Computed values

a single Ni adatom on W(100) was studied in GGA-PBEsol (remark: the same calculation in r2SCAN+rVV10 missed its lab check on barriers), where its hopping barrier along the easiest diffusion direction equals 1.220 eV and its exchange-mechanism migration barrier of the adatom at the surface equals 1.496 eV.

Within r2SCAN+rVV10, a single Cu adatom on a pseudomorphic monolayer Cu film on Co(0001) (remark: not checked against measurements; the added element's arrangement is assumed) is found to have a hopping barrier along the easiest diffusion direction of 0.045 eV.

Within GGA-PBEsol, a single W adatom on one layer of pseudomorphic Pd on Ru(0001) (remark: not checked against measurements; functionals disagree on its spin; the added element's arrangement is assumed) is found to have a hopping barrier along the easiest diffusion direction of 0.249 eV and an exchange-mechanism migration barrier of the adatom at the surface of 0.919 eV.

a single Mo adatom on the Cu(100) surface whose outermost layer is one-quarter Ru was studied in RPBE (remark: not checked against measurements; the adatom is metastable, as it's lower once it enters or rearranges the surface; it may sink or react before it hops; the slab's magnetism may be an artefact; the added element's arrangement is assumed), where its hopping barrier along the easiest diffusion direction equals 0.957 eV and its exchange-mechanism migration barrier of the adatom at the surface equals 0.299 eV.

Within GGA-PBEsol, an individual Mo ad-atom on Mo(110) whose topmost layer has one in four atoms replaced by Pb (remark: not checked against measurements; the adatom is metastable, as it's lower once it enters or rearranges the surface; the added element's arrangement is assumed) is found to have a hopping barrier along the easiest diffusion direction of 1.539 eV and an exchange-mechanism migration barrier of the adatom at the surface of 1.680 eV.

Within r2SCAN+rVV10, a single Mo adatom on two layers of pseudomorphic Cu on Rh(111) (remark: not checked against measurements; the adatom is metastable, as it's lower once it enters or rearranges the surface; the program warned about an electronic state; functionals disagree on its spin; the slab's magnetism may be an artefact; the added element's arrangement is assumed) is found to have a hopping barrier along the easiest diffusion direction of 0.011 eV.